Simulation summary

Crystal & Symmetry & System & Method & Computed bandgap energy [eV] \\
\hline
rhombohedral Rh$_{2}$NiAl$_{4}$(11$\bar{2}$0) & R$\bar{3}$m & 10.3 Å film & HSEsol & 0.00 \\
tetragonal Mg$_{2}$Sn$_{5}$(100) & P4/mbm & 10.4 Å film & HSE06 hybrid DFT & 0.00 \\
Cu2ZrSe3 & P21/m & - & rev-vdW-DF2 & 0.25 \\
cubic Mg$_{3}$BeC$_{2}$ & Pn$\bar{3}$m & - & DD-PBE0 & 1.36 \\